Relaxed structures from a DFT study of these cases:
- MoO2Cl2 adsorbed on a full inhibitor layer of butanoic acid (bound by nPrCOOH → C4H7O2* + ½ H2; 5.6 per nm²) on bare TiN(100)
- the reaction [C4H7O2]* + MoO2Cl2 → Cl* + [C4H7O2]MoO2Cl* at a full inhibitor layer of butanoic acid (bound by nPrCOOH → C4H7O2* + ½ H2; 5.6 per nm²) on bare TiN(100)
- the reaction MoO2Cl2 → MoO2Cl* + Cl* at a full inhibitor layer of butanoic acid (bound by nPrCOOH → C4H7O2* + ½ H2; 5.6 per nm²) on bare TiN(100)
- MoO2Cl2 adsorbed on a full inhibitor layer of butanoic acid (bound by nPrCOOH → C4H7O2* + ½ H2; 5.6 per nm²), less one molecule per cell, on bare TiN(100)
- the reaction MoO2Cl2 → MoO2Cl2* (between the inhibitors) at a full inhibitor layer of butanoic acid (bound by nPrCOOH → C4H7O2* + ½ H2; 5.6 per nm²), less one molecule per cell, on bare TiN(100)
- the reaction [C4H7O2]* + MoO2Cl2 → Cl* + [C4H7O2]MoO2Cl* at a full inhibitor layer of butanoic acid (bound by nPrCOOH → C4H7O2* + ½ H2; 5.6 per nm²), less one molecule per cell, on bare TiN(100)

They can include metastable forms and reference structures, such as a clean host or a free molecule. Learned potentials proposed many of the starting structures, and made any amorphous part.

A slab (C36H63N80O18Ti80), relaxed in r2SCAN+rVV10 with the first 80 atoms held:
277
Lattice="13.3585 0 0 0 13.3585 0 0 0 27.5" pbc="T T F"
N 0 0 6
N 6.679 0 6
Ti 4.676 0.668 6
Ti 11.355 0.668 6
N 2.672 1.336 6
N 9.351 1.336 6
Ti 0.668 2.004 6
Ti 7.347 2.004 6
N 5.343 2.672 6
N 12.023 2.672 6
Ti 3.34 3.34 6
Ti 10.019 3.34 6
N 1.336 4.008 6
N 8.015 4.008 6
Ti 6.011 4.676 6
Ti 12.691 4.676 6
N 4.008 5.343 6
N 10.687 5.343 6
Ti 2.004 6.011 6
Ti 8.683 6.011 6
N 0 6.679 6
N 6.679 6.679 6
Ti 4.676 7.347 6
Ti 11.355 7.347 6
N 2.672 8.015 6
N 9.351 8.015 6
Ti 0.668 8.683 6
Ti 7.347 8.683 6
N 5.343 9.351 6
N 12.023 9.351 6
Ti 3.34 10.019 6
Ti 10.019 10.019 6
N 1.336 10.687 6
N 8.015 10.687 6
Ti 6.011 11.355 6
Ti 12.691 11.355 6
N 4.008 12.023 6
N 10.687 12.023 6
Ti 2.004 12.691 6
Ti 8.683 12.691 6
Ti 0 0 8.112
Ti 6.679 0 8.112
N 4.676 0.668 8.112
N 11.355 0.668 8.112
Ti 2.672 1.336 8.112
Ti 9.351 1.336 8.112
N 0.668 2.004 8.112
N 7.347 2.004 8.112
Ti 5.343 2.672 8.112
Ti 12.023 2.672 8.112
N 3.34 3.34 8.112
N 10.019 3.34 8.112
Ti 1.336 4.008 8.112
Ti 8.015 4.008 8.112
N 6.011 4.676 8.112
N 12.691 4.676 8.112
Ti 4.008 5.343 8.112
Ti 10.687 5.343 8.112
N 2.004 6.011 8.112
N 8.683 6.011 8.112
Ti 0 6.679 8.112
Ti 6.679 6.679 8.112
N 4.676 7.347 8.112
N 11.355 7.347 8.112
Ti 2.672 8.015 8.112
Ti 9.351 8.015 8.112
N 0.668 8.683 8.112
N 7.347 8.683 8.112
Ti 5.343 9.351 8.112
Ti 12.023 9.351 8.112
N 3.34 10.019 8.112
N 10.019 10.019 8.112
Ti 1.336 10.687 8.112
Ti 8.015 10.687 8.112
N 6.011 11.355 8.112
N 12.691 11.355 8.112
Ti 4.008 12.023 8.112
Ti 10.687 12.023 8.112
N 2.004 12.691 8.112
N 8.683 12.691 8.112
Ti 4.684 0.684 10.216
Ti 11.364 0.675 10.24
Ti 0.667 2.006 10.242
Ti 7.343 1.997 10.223
Ti 3.334 3.332 10.225
Ti 10.019 3.339 10.22
Ti 6.008 4.67 10.236
Ti 12.7 4.683 10.227
Ti 2.011 6.021 10.228
Ti 8.683 6.008 10.23
Ti 4.686 7.34 10.226
Ti 11.347 7.35 10.225
N 2.675 8.012 10.247
Ti 0.66 8.668 10.214
Ti 7.342 8.681 10.23
Ti 3.352 9.994 10.2
Ti 10.014 10.015 10.239
N 1.333 10.692 10.228
Ti 6.032 11.345 10.214
Ti 12.665 11.361 10.219
N 4.004 12.024 10.228
Ti 1.98 12.726 10.226
Ti 8.695 12.694 10.226
N 13.351 0.004 10.267
N 2.671 1.34 10.259
N 9.352 1.337 10.261
N 5.343 2.675 10.254
N 12.027 2.677 10.262
N 1.338 4.011 10.262
N 8.012 4.004 10.257
N 4.009 5.341 10.259
N 10.689 5.343 10.257
N -0.001 6.68 10.255
N 6.682 6.674 10.264
N 9.347 8.014 10.264
N 5.346 9.347 10.252
N 12.018 9.351 10.257
N 8.021 10.686 10.254
N 10.683 12.025 10.258
N 6.683 13.352 10.255
Ti 1.334 10.695 12.198
Ti 3.996 12.023 12.198
N 4.686 0.626 12.285
N 11.343 0.702 12.318
N 7.318 1.979 12.286
N 3.34 3.336 12.257
N 10.019 3.341 12.251
N 12.721 4.7 12.288
N 1.998 6.049 12.295
N 8.695 5.978 12.297
N 4.687 7.329 12.31
N 11.336 7.341 12.298
N 0.699 8.707 12.279
N 7.33 8.705 12.299
N 3.322 10.051 12.279
N 5.975 11.342 12.285
N 12.704 11.33 12.288
N 8.7 12.705 12.295
Ti 13.352 0.001 12.397
Ti 2.67 1.327 12.376
Ti 9.352 1.348 12.376
N 0.672 2.007 12.374
Ti 5.336 2.651 12.365
Ti 12.027 2.685 12.375
Ti 1.346 4.02 12.376
Ti 8.008 3.998 12.366
N 6.008 4.667 12.36
Ti 4.011 5.34 12.369
Ti 10.687 5.338 12.366
Ti 0.012 6.706 12.363
Ti 6.683 6.676 12.381
Ti 2.688 8.031 12.354
Ti 9.344 8.021 12.384
Ti 12.02 9.343 12.369
Ti 5.328 9.352 12.36
N 10.02 10.015 12.369
Ti 8.01 10.688 12.36
Ti 10.692 12.021 12.372
N 2.004 12.682 12.373
Ti 6.678 13.331 12.367
O 3.064 1.421 14.403
O 9.11 1.65 14.4
O 5.065 2.449 14.384
O 11.919 3.06 14.396
O 8.097 3.655 14.381
O 1.636 4.235 14.396
O 10.89 5.056 14.38
O 3.657 5.218 14.384
O 7.047 6.806 14.395
O 13.266 7.043 14.404
O 9.06 7.804 14.392
O 2.947 8.28 14.398
O 12.295 9.072 14.385
O 4.966 9.282 14.4
O 7.842 10.995 14.357
O 10.974 12.176 14.386
O 6.781 12.976 14.42
O 13.015 13.121 14.425
C 8.449 2.582 14.95
C 11.543 4.129 14.949
C 4.091 1.891 14.969
C 2.61 4.816 14.962
C 8.112 7.183 14.959
C 12.837 8.089 14.97
C 3.919 8.856 14.97
C 7.328 11.97 14.968
C 11.98 12.654 14.985
H 2.544 10.871 16.14
H 7.218 1.603 16.297
H 4.259 11.228 16.279
C 8 2.368 16.371
H 0.208 3.015 16.433
C 11.924 4.368 16.386
C 2.48 5.062 16.444
H 12.529 5.282 16.364
H 6.765 5.369 16.435
H 9.181 6.151 16.405
C 8.317 6.829 16.408
C 3.787 9.131 16.445
C 4.188 1.781 16.469
H 1.641 5.763 16.546
H 4.078 6.472 16.533
C 12.993 8.211 16.465
C 7.402 11.936 16.473
C 11.915 12.7 16.489
H 0.459 8.916 16.638
H 8.67 10.218 16.596
H 11.68 0.383 16.741
H 5.056 1.143 16.676
H 7.528 3.282 16.733
H 11.45 9.678 16.708
H 6.968 9.85 16.705
C 3.455 10.607 16.69
H 2.784 0.212 16.84
H 2.07 1.796 16.815
H 4.464 2.77 16.849
H 11.07 12.091 16.819
H 8.177 12.66 16.753
H 0.671 12.873 16.774
H 9.584 1.02 16.869
H 2.145 4.133 16.915
H 11.017 4.632 16.943
H 13.307 7.249 16.875
H 8.644 7.73 16.937
H 10.907 8.032 16.909
H 2.997 8.502 16.857
H 4.73 8.885 16.942
H 6.462 12.329 16.877
H 12.082 2.331 17.035
C 12.691 3.238 17.047
C 7.731 10.562 17.039
H 0.054 11.244 16.996
H 4.53 4.884 17.06
C 3.722 5.619 17.112
C 7.126 6.173 17.08
H 6.304 6.894 17.145
C 11.726 8.716 17.147
C 2.948 1.244 17.16
C 13.202 12.301 17.199
C 9.095 1.889 17.314
H 9.864 2.664 17.4
C 3.264 10.883 18.173
H 8.296 4.926 18.413
H 3.026 11.929 18.362
C 13.087 3.581 18.476
H 0.326 4.496 18.514
C 7.471 5.645 18.465
H 7.797 0.766 18.642
C 3.464 6.016 18.558
H 2.663 6.759 18.625
H 2.448 10.277 18.577
C 7.827 10.574 18.558
C 3.07 1.329 18.675
C 8.554 1.553 18.697
C 11.898 8.832 18.653
H 4.168 10.635 18.736
C 13.098 12.538 18.699
H 12.962 0.244 18.912
H 0.318 2.782 18.932
H 6.62 5.139 18.926
H 12.717 9.512 18.904
H 8.62 11.247 18.897
H 3.95 0.787 19.034
H 3.172 2.368 18.999
H 4.355 6.447 19.02
H 8.045 9.579 18.952
H 6.893 10.914 19.014
H 12.205 3.742 19.103
H 7.784 6.45 19.135
H 12.128 7.861 19.101
H 10.993 9.212 19.13
H 12.244 12.005 19.125
H 2.194 0.909 19.173
H 8.086 2.426 19.159
H 3.159 5.155 19.16
H 0.636 12.202 19.224
H 9.348 1.207 19.363

A slab (C36Cl2H63MoN80O20Ti80), relaxed in r2SCAN+rVV10 with the first 80 atoms held:
282
Lattice="13.3585 0 0 0 13.3585 0 0 0 30" pbc="T T F"
N 0 0 6
N 6.679 0 6
Ti 4.676 0.668 6
Ti 11.355 0.668 6
N 2.672 1.336 6
N 9.351 1.336 6
Ti 0.668 2.004 6
Ti 7.347 2.004 6
N 5.343 2.672 6
N 12.023 2.672 6
Ti 3.34 3.34 6
Ti 10.019 3.34 6
N 1.336 4.008 6
N 8.015 4.008 6
Ti 6.011 4.676 6
Ti 12.691 4.676 6
N 4.008 5.343 6
N 10.687 5.343 6
Ti 2.004 6.011 6
Ti 8.683 6.011 6
N 0 6.679 6
N 6.679 6.679 6
Ti 4.676 7.347 6
Ti 11.355 7.347 6
N 2.672 8.015 6
N 9.351 8.015 6
Ti 0.668 8.683 6
Ti 7.347 8.683 6
N 5.343 9.351 6
N 12.023 9.351 6
Ti 3.34 10.019 6
Ti 10.019 10.019 6
N 1.336 10.687 6
N 8.015 10.687 6
Ti 6.011 11.355 6
Ti 12.691 11.355 6
N 4.008 12.023 6
N 10.687 12.023 6
Ti 2.004 12.691 6
Ti 8.683 12.691 6
Ti 0 0 8.112
Ti 6.679 0 8.112
N 4.676 0.668 8.112
N 11.355 0.668 8.112
Ti 2.672 1.336 8.112
Ti 9.351 1.336 8.112
N 0.668 2.004 8.112
N 7.347 2.004 8.112
Ti 5.343 2.672 8.112
Ti 12.023 2.672 8.112
N 3.34 3.34 8.112
N 10.019 3.34 8.112
Ti 1.336 4.008 8.112
Ti 8.015 4.008 8.112
N 6.011 4.676 8.112
N 12.691 4.676 8.112
Ti 4.008 5.343 8.112
Ti 10.687 5.343 8.112
N 2.004 6.011 8.112
N 8.683 6.011 8.112
Ti 0 6.679 8.112
Ti 6.679 6.679 8.112
N 4.676 7.347 8.112
N 11.355 7.347 8.112
Ti 2.672 8.015 8.112
Ti 9.351 8.015 8.112
N 0.668 8.683 8.112
N 7.347 8.683 8.112
Ti 5.343 9.351 8.112
Ti 12.023 9.351 8.112
N 3.34 10.019 8.112
N 10.019 10.019 8.112
Ti 1.336 10.687 8.112
Ti 8.015 10.687 8.112
N 6.011 11.355 8.112
N 12.691 11.355 8.112
Ti 4.008 12.023 8.112
Ti 10.687 12.023 8.112
N 2.004 12.691 8.112
N 8.683 12.691 8.112
Ti 4.674 0.664 10.228
Ti 0.672 2.01 10.231
Ti 7.346 1.988 10.226
Ti 3.345 3.341 10.208
Ti 10.02 3.332 10.219
N 1.338 4.014 10.247
N 8.013 4 10.246
Ti 6.014 4.672 10.226
Ti 12.693 4.681 10.215
Ti 2.002 6.019 10.212
Ti 8.682 6.006 10.219
Ti 4.69 7.342 10.217
Ti 11.346 7.346 10.215
N 2.676 8.013 10.242
Ti 0.666 8.695 10.207
Ti 7.344 8.683 10.225
Ti 3.333 10.02 10.22
Ti 10.018 10.033 10.236
N 1.33 10.689 10.246
Ti 6.004 11.35 10.236
Ti 12.689 11.364 10.245
Ti 1.993 12.683 10.242
Ti 8.694 12.693 10.237
N 13.357 0.007 10.255
Ti 11.35 0.662 10.259
N 2.672 1.335 10.26
N 9.352 1.334 10.272
N 5.347 2.668 10.254
N 12.025 2.671 10.257
N 4.011 5.343 10.25
N 10.687 5.34 10.253
N 6.684 6.676 10.26
N 13.356 6.686 10.254
N 9.347 8.018 10.256
N 5.34 9.348 10.265
N 12.017 9.354 10.252
N 8.014 10.689 10.253
N 4.002 12.022 10.26
N 10.692 12.026 10.279
N 6.68 13.349 10.267
N 10.022 3.34 12.248
N 3.347 3.352 12.229
N 0.68 8.671 12.249
N 3.345 10.01 12.247
Ti 0.023 0.035 12.329
N 4.685 0.643 12.294
N 0.683 2.046 12.312
N 7.322 1.979 12.297
Ti 8 4.003 12.349
N 12.719 4.704 12.273
N 1.992 6.048 12.272
N 8.697 5.98 12.28
N 4.699 7.316 12.281
N 11.325 7.324 12.265
Ti 2.683 7.998 12.35
N 7.328 8.701 12.296
N 10.009 10.01 12.345
N 5.976 11.335 12.298
N 12.687 11.356 12.329
N 1.994 12.702 12.321
N 8.705 12.706 12.294
N 11.356 0.69 12.376
Ti 2.691 1.378 12.38
Ti 9.346 1.351 12.404
Ti 5.356 2.656 12.371
Ti 12.023 2.682 12.366
Ti 1.334 4.032 12.355
N 6.011 4.669 12.354
Ti 4.023 5.328 12.357
Ti 10.689 5.333 12.365
Ti 0 6.707 12.377
Ti 6.69 6.675 12.381
Ti 9.344 8.011 12.371
Ti 5.326 9.341 12.398
Ti 11.997 9.35 12.352
Ti 8.012 10.678 12.356
Ti 3.975 12.029 12.352
Ti 6.674 13.334 12.393
Ti 1.319 10.638 12.471
Ti 10.704 12.03 12.457
O 3.036 1.64 14.346
O 8.141 3.762 14.329
O 2.982 8.087 14.318
O 12.035 8.966 14.311
O 1.42 10.441 14.292
O 7.827 10.952 14.329
O 9.155 1.761 14.446
O 5.114 2.462 14.397
O 11.97 3.07 14.37
O 1.615 4.264 14.356
O 10.932 5.056 14.396
O 3.665 5.182 14.359
O 7.071 6.795 14.397
O 13.155 7.029 14.403
O 9.079 7.8 14.362
O 4.945 9.165 14.433
O 6.86 12.974 14.41
O 10.716 12.017 14.497
Cl 0.323 0.539 14.874
C 11.631 4.143 14.939
C 2.613 4.791 14.936
C 8.137 7.185 14.95
C 12.494 7.975 14.937
Cl 3.703 12.103 14.886
C 4.095 1.961 14.957
C 8.675 2.805 14.968
C 3.894 8.697 14.958
C 7.331 11.93 14.954
O 12.627 11.368 15.44
Mo 1.245 11.816 15.508
C 11.467 11.867 15.502
H 12.911 5.141 16.217
C 12.126 4.384 16.341
H 6.134 1.055 16.423
C 4.109 1.716 16.442
C 2.503 4.982 16.421
H 9.217 6.163 16.39
C 8.372 6.865 16.4
C 12.237 7.942 16.417
C 3.597 8.854 16.424
H 0.172 2.783 16.5
C 8.759 3.039 16.453
H 1.813 5.827 16.547
H 2.655 9.41 16.453
H 7.347 9.686 16.521
C 7.304 11.816 16.451
H 3.58 0.774 16.603
H 9.51 3.828 16.575
H 6.824 5.407 16.577
H 11.464 8.679 16.64
H 8.923 10.417 16.574
H 4.315 6.093 16.654
H 11.854 6.954 16.675
H 7.818 3.501 16.755
H 1.98 4.116 16.834
H 0.956 7.609 16.843
H 3.339 7.86 16.8
H 6.262 11.935 16.767
H 9.934 12.503 16.848
H 10 1.379 16.928
H 3.487 2.485 16.913
H 11.331 4.87 16.916
H 8.751 7.769 16.887
H 4.826 10.517 16.904
C 11.006 12.317 16.86
H 7.827 12.686 16.859
H 5.934 2.676 17.043
H 4.483 4.412 17.041
H 0.448 9.27 17.031
C 7.904 10.516 16.961
H 11.499 13.291 16.988
C 5.496 1.674 17.059
H 11.94 2.37 17.073
C 12.683 3.173 17.067
C 3.806 5.264 17.147
C 7.191 6.269 17.139
H 6.366 6.988 17.148
O 1.604 11.657 17.146
H 8.302 1.115 17.243
C 0.145 8.237 17.219
C 9.103 1.854 17.322
H 5.544 8.972 17.327
C 4.607 9.533 17.32
H 12.466 11.12 17.884
H 10.827 10.498 18.001
C 11.424 11.416 18.019
H 5.025 0.129 18.501
C 5.461 1.131 18.48
C 13.094 3.515 18.493
H 0.473 4.322 18.511
C 7.893 10.433 18.478
H 8.431 5.214 18.571
C 3.56 5.567 18.618
C 7.565 5.88 18.562
H 2.861 6.401 18.734
C 13.306 8.015 18.71
C 4.055 9.666 18.735
H 3.108 10.209 18.723
C 9.295 2.255 18.776
H 8.323 9.493 18.832
H 6.462 1.07 18.913
H 10.103 2.985 18.875
H 13.06 6.97 18.923
H 6.876 10.5 18.869
H 8.469 11.247 18.923
H 0.173 2.652 19
H 4.854 1.766 19.133
H 12.239 3.85 19.086
H 3.123 4.705 19.131
H 6.748 5.363 19.069
H 4.482 5.834 19.136
H 12.49 8.633 19.094
H 8.389 2.711 19.184
H 7.823 6.76 19.158
H 3.88 8.684 19.182
H 0.849 8.271 19.27
H 9.548 1.397 19.401
H 4.741 10.207 19.389
C 11.266 12.114 19.363
H 11.908 12.997 19.414
H 10.237 12.446 19.526
H 11.537 11.455 20.189

A slab (C36Cl2H63MoN80O20Ti80), relaxed in r2SCAN+rVV10 with the first 80 atoms held:
282
Lattice="13.3585 0 0 0 13.3585 0 0 0 30" pbc="T T F"
N 0 0 6
N 6.679 0 6
Ti 4.676 0.668 6
Ti 11.355 0.668 6
N 2.672 1.336 6
N 9.351 1.336 6
Ti 0.668 2.004 6
Ti 7.347 2.004 6
N 5.343 2.672 6
N 12.023 2.672 6
Ti 3.34 3.34 6
Ti 10.019 3.34 6
N 1.336 4.008 6
N 8.015 4.008 6
Ti 6.011 4.676 6
Ti 12.691 4.676 6
N 4.008 5.343 6
N 10.687 5.343 6
Ti 2.004 6.011 6
Ti 8.683 6.011 6
N 0 6.679 6
N 6.679 6.679 6
Ti 4.676 7.347 6
Ti 11.355 7.347 6
N 2.672 8.015 6
N 9.351 8.015 6
Ti 0.668 8.683 6
Ti 7.347 8.683 6
N 5.343 9.351 6
N 12.023 9.351 6
Ti 3.34 10.019 6
Ti 10.019 10.019 6
N 1.336 10.687 6
N 8.015 10.687 6
Ti 6.011 11.355 6
Ti 12.691 11.355 6
N 4.008 12.023 6
N 10.687 12.023 6
Ti 2.004 12.691 6
Ti 8.683 12.691 6
Ti 0 0 8.112
Ti 6.679 0 8.112
N 4.676 0.668 8.112
N 11.355 0.668 8.112
Ti 2.672 1.336 8.112
Ti 9.351 1.336 8.112
N 0.668 2.004 8.112
N 7.347 2.004 8.112
Ti 5.343 2.672 8.112
Ti 12.023 2.672 8.112
N 3.34 3.34 8.112
N 10.019 3.34 8.112
Ti 1.336 4.008 8.112
Ti 8.015 4.008 8.112
N 6.011 4.676 8.112
N 12.691 4.676 8.112
Ti 4.008 5.343 8.112
Ti 10.687 5.343 8.112
N 2.004 6.011 8.112
N 8.683 6.011 8.112
Ti 0 6.679 8.112
Ti 6.679 6.679 8.112
N 4.676 7.347 8.112
N 11.355 7.347 8.112
Ti 2.672 8.015 8.112
Ti 9.351 8.015 8.112
N 0.668 8.683 8.112
N 7.347 8.683 8.112
Ti 5.343 9.351 8.112
Ti 12.023 9.351 8.112
N 3.34 10.019 8.112
N 10.019 10.019 8.112
Ti 1.336 10.687 8.112
Ti 8.015 10.687 8.112
N 6.011 11.355 8.112
N 12.691 11.355 8.112
Ti 4.008 12.023 8.112
Ti 10.687 12.023 8.112
N 2.004 12.691 8.112
N 8.683 12.691 8.112
Ti 4.671 0.664 10.229
Ti 0.677 2.011 10.234
Ti 7.346 1.99 10.223
N 5.348 2.669 10.249
Ti 3.345 3.341 10.21
Ti 10.021 3.335 10.215
N 1.339 4.015 10.248
Ti 6.014 4.674 10.227
Ti 12.695 4.682 10.215
Ti 2.003 6.019 10.216
Ti 8.683 6.005 10.222
Ti 4.689 7.343 10.221
Ti 11.346 7.346 10.216
N 2.676 8.014 10.244
Ti 0.666 8.693 10.208
Ti 7.344 8.683 10.228
Ti 3.33 10.02 10.222
Ti 10.015 10.031 10.234
N 1.33 10.689 10.247
Ti 6.002 11.348 10.237
Ti 12.69 11.363 10.24
Ti 1.995 12.685 10.243
Ti 8.691 12.689 10.231
N 0 0.008 10.251
Ti 11.352 0.663 10.251
N 2.673 1.336 10.267
N 9.353 1.333 10.263
N 12.027 2.672 10.255
N 8.014 4.001 10.251
N 4.011 5.344 10.254
N 10.688 5.341 10.253
N 6.684 6.676 10.262
N 13.356 6.687 10.257
N 9.346 8.017 10.255
N 5.339 9.348 10.267
N 12.016 9.353 10.251
N 8.012 10.688 10.256
N 4.001 12.022 10.26
N 10.691 12.025 10.275
N 6.677 13.349 10.264
N 3.349 3.349 12.234
N 10.024 3.339 12.243
N 0.678 8.669 12.249
Ti 0.026 0.036 12.319
N 4.685 0.642 12.297
N 0.685 2.045 12.316
N 7.324 1.981 12.281
N 12.719 4.703 12.275
N 1.992 6.049 12.278
N 8.699 5.976 12.287
N 4.699 7.316 12.285
N 11.326 7.326 12.268
N 7.328 8.702 12.299
N 3.337 10.013 12.254
N 10.007 10.013 12.345
N 5.974 11.334 12.3
N 12.685 11.358 12.321
N 1.993 12.701 12.315
N 8.701 12.704 12.284
N 11.357 0.691 12.362
Ti 9.354 1.341 12.383
Ti 2.704 1.382 12.394
Ti 5.363 2.667 12.363
Ti 12.02 2.681 12.363
Ti 1.333 4.028 12.357
Ti 8.019 4.002 12.359
N 6.015 4.671 12.354
Ti 4.019 5.329 12.365
Ti 10.692 5.334 12.368
Ti 0 6.71 12.384
Ti 6.69 6.669 12.385
Ti 2.684 8.003 12.354
Ti 9.343 8.011 12.368
Ti 5.329 9.343 12.398
Ti 11.996 9.351 12.352
Ti 8.011 10.683 12.363
Ti 3.964 12.023 12.356
Ti 10.702 12.027 12.447
Ti 6.666 13.333 12.384
Ti 1.307 10.638 12.475
O 2.985 8.108 14.325
O 12.048 8.991 14.31
O 1.319 10.43 14.305
O 7.825 10.976 14.345
O 3.099 1.635 14.391
O 9.098 1.664 14.397
O 5.167 2.485 14.373
O 11.936 3.052 14.36
O 8.123 3.685 14.36
O 1.61 4.262 14.356
O 10.919 5.049 14.393
O 3.658 5.185 14.37
O 7.078 6.791 14.403
O 13.14 7.039 14.416
O 9.084 7.802 14.358
O 4.961 9.165 14.431
O 6.834 12.99 14.409
O 10.743 12.068 14.456
Cl 0.334 0.508 14.852
C 8.438 2.602 14.935
C 11.595 4.122 14.937
C 2.592 4.813 14.938
C 12.477 7.989 14.941
Cl 3.634 12.061 14.882
C 4.18 1.944 14.962
C 8.134 7.208 14.955
C 3.915 8.692 14.963
C 7.323 11.958 14.96
C 11.427 12.069 15.519
O 12.52 11.441 15.647
Mo 1.183 11.769 15.554
H 10.699 0.496 16.314
C 12.066 4.331 16.349
H 12.804 5.14 16.274
H 4.899 0.633 16.376
C 4.363 1.591 16.413
C 7.981 2.439 16.355
H 6.998 2.907 16.423
C 2.44 5.083 16.406
H 1.941 6.062 16.448
C 8.341 6.971 16.424
C 12.166 7.949 16.412
C 3.673 8.777 16.446
H 0.236 2.839 16.459
H 9.179 6.264 16.483
C 7.308 11.87 16.462
H 7.876 1.374 16.562
H 11.768 6.961 16.646
H 11.388 8.69 16.604
H 2.646 9.137 16.55
H 7.484 9.751 16.606
H 9.013 10.57 16.594
H 2.377 0.844 16.669
C 10.88 12.841 16.692
H 1.73 4.364 16.814
H 6.865 5.465 16.804
H 4.407 5.852 16.773
H 3.649 7.742 16.806
H 6.26 11.909 16.777
H 5.057 2.301 16.864
H 12.026 2.253 16.906
H 11.236 4.734 16.938
H 8.722 7.903 16.855
H 4.573 10.642 16.934
H 9.888 12.444 16.922
H 7.764 12.784 16.856
C 12.691 3.114 17.009
H 6.277 7.1 16.974
H 0.848 7.576 16.973
C 7.999 10.629 17.002
H 9.008 4.149 17.148
H 4.234 4.164 17.146
H 0.373 9.259 17.084
C 3.096 1.433 17.238
C 3.723 5.127 17.216
C 7.135 6.455 17.185
H 5.629 9.262 17.189
O 1.608 11.578 17.173
H 9.919 2.651 17.271
C 0.034 8.238 17.277
C 4.602 9.614 17.298
H 2.633 2.413 17.394
C 8.919 3.082 17.373
H 12.729 13.292 17.692
C 11.761 12.841 17.931
H 11.979 11.809 18.22
H 3.764 13.112 18.418
C 13.001 3.364 18.478
C 8.029 10.601 18.521
C 3.378 0.765 18.574
H 0.298 4.231 18.605
C 3.431 5.455 18.674
C 7.404 6.416 18.683
H 10.931 1.274 18.833
C 8.406 2.884 18.792
H 2.907 6.411 18.764
C 13.097 8.061 18.758
C 4.172 9.566 18.759
H 0.136 2.503 18.933
H 7.42 3.337 18.915
H 8.295 5.825 18.91
H 8.55 9.717 18.895
H 3.135 9.893 18.861
H 7.019 10.595 18.937
H 8.543 11.479 18.921
H 8.317 1.821 19.028
H 12.088 3.565 19.046
H 12.79 7.035 18.979
C 11.115 0.228 19.089
H 2.796 4.69 19.127
H 7.57 7.423 19.073
H 12.291 8.726 19.078
H 2.471 0.676 19.174
H 4.116 1.326 19.155
H 6.569 5.981 19.234
H 4.251 8.551 19.16
H 4.345 5.519 19.266
H 0.617 8.288 19.365
H 4.787 10.217 19.383
H 10.154 13.143 19.36
H 9.075 3.332 19.529
H 11.75 0.212 19.976
